Calculated properties

r2SCAN run on Ca2SiS8O28 [P2_1/c, no. 14] finished: conduction-band effective mass at 22° from the a axis = 0.75 m₀, b-axis electron effective mass = 0.79 m₀, electron effective mass m_e* at 15° to [101] = 0.81 m₀
r2SCAN run on Na2AgAsO4 [Pmn21] finished: m_e*[100] = 0.36 m₀, c-axis electron effective mass = 0.45 m₀, b-axis electron effective mass = 0.47 m₀
r2SCAN run on Na3CrNp2N6 [C2/m, no. 12] finished: conduction-band effective mass at 3° from the a axis = 3.2 m₀, b-axis electron effective mass = 3.7 m₀, m_e* at 3° from the ab-plane normal = 16 m₀
r2SCAN run on CuOsF7 [Imma, no. 74] finished: b-axis electron effective mass = 4.7 m₀, m_e*[100] = 8.1 m₀, c-axis electron effective mass = 12 m₀
r²SCAN+rVV10 run on Eu(H2PO4)2·H2O [P-1, no. 2] finished: conduction-band effective mass at 8° from the a axis = 0.53 m₀, electron effective mass m* along a direction tilted 11° from the reciprocal axis b* = 0.55 m₀, m_e* at 8° from the ab-plane normal = 0.61 m₀
r2SCAN run on RbLiGd2S4 [Cmcm] finished: m_e*[100] = 0.38 m₀, b-axis electron effective mass = 0.97 m₀, c-axis electron effective mass = 2.4 m₀
r2SCAN run on Sr2PtIrO6 [C2/m, no. 12] finished: electron effective mass m_e* at 25° to [101] = 5.0 m₀, b-axis electron effective mass = 7.3 m₀, electron effective mass m_e* at 17° to [10−1] = 15 m₀
r²SCAN+rVV10 run on Li3TeSe3Cl [R3m, no. 160] finished: electron effective mass in the ab plane = 0.33 m₀, c-axis electron effective mass = 0.94 m₀
r²SCAN+U run on Fe6O7F5 [C2] finished: c-axis electron effective mass = 0.76 m₀, b-axis electron effective mass = 1.1 m₀, m_e*[100] = 12 m₀
r²SCAN+rVV10 run on C7H5Cl2NO [Cc, no. 9] finished: b-axis electron effective mass = 2.8 m₀, effective electron mass at 2° to the a* axis = 8.1 m₀, electron effective mass m_e* at 2° from c = 20 m₀
r²SCAN+rVV10 run on NaSn2SbBr8 [P2/m, no. 10] finished: electron effective mass m_e* at 3° to [101] = 0.21 m₀, electron effective mass m_e* at 7° to [10−1] = 2.7 m₀, b-axis electron effective mass = 5.0 m₀
r²SCAN+rVV10 run on CePuBr6 [C2/m] finished: electron effective mass m_e* at 3° to [101] = 12 m₀, electron effective mass m_e* at 3° to [10−1] = 40 m₀
r2SCAN run on NdCuOSe [P4/nmm, no. 129] finished: electron effective mass in the ab plane = 0.28 m₀, c-axis electron effective mass = 0.42 m₀
r2SCAN run on Ba2La4CuPtO10 [Cmmm, no. 65] finished: b-axis electron effective mass = 12 m₀, c-axis electron effective mass = 35 m₀
r2SCAN run on SrAgScS3 [P21/m] finished: b-axis electron effective mass = 0.43 m₀, conduction-band effective mass at 6° from the a axis = 0.45 m₀, m_e* at 6° from the ab-plane normal = 2.2 m₀
r²SCAN+U+rVV10 run on RbAg2MnCl8 [P-1] finished: electron effective mass m_e* at 18° to [11−1] = 2.3 m₀, electron effective mass m_e* at 5° to [1−1−1] = 8.9 m₀
r²SCAN+rVV10 run on K2H4TeO6 [C2/c, no. 15] finished: m_e* at 6° from the ab-plane normal = 0.54 m₀, conduction-band effective mass at 6° from the a axis = 0.61 m₀, b-axis electron effective mass = 0.63 m₀
r2SCAN run on Ca2CrN3 [P-1, no. 2] finished: m_e* at 35° from the ab-plane normal = 1.0 m₀, conduction-band effective mass at 24° from the a axis = 2.2 m₀, electron effective mass m* along a direction tilted 35° from the reciprocal axis b* = 4.2 m₀
r2SCAN run on K2In2GeO6 [C2/m] finished: m_e*[100] = 0.31 m₀, b-axis electron effective mass = 0.31 m₀, conduction-band effective mass normal to the (001) plane = 0.51 m₀
r2SCAN run on La2OSeF2 [P6_3/m, no. 176] finished: electron effective mass in the ab plane = 2.1 m₀, c-axis electron effective mass = 0.44 m₀
r²SCAN+rVV10 run on Na2TlGaSe4 [I-42m, no. 121] finished: electron effective mass in the ab plane = 1.2 m₀, c-axis electron effective mass = 0.29 m₀
r²SCAN+rVV10 run on Y2Br3 [C2/m, no. 12] finished: b-axis electron effective mass = 0.96 m₀, c-axis electron effective mass = 1.6 m₀, electron effective mass perpendicular to the bc plane = 32 m₀
r²SCAN+rVV10 run on (NO)(SO3Cl) [P2_1/c, no. 14] finished: electron effective mass m_e* at 2° from c = 6.9 m₀, b-axis electron effective mass = 32 m₀
r²SCAN+rVV10 run on Cs3HoY2S6 [C2/m] finished: m_e*[100] = 0.44 m₀, b-axis electron effective mass = 0.45 m₀, conduction-band effective mass normal to the (001) plane = 0.57 m₀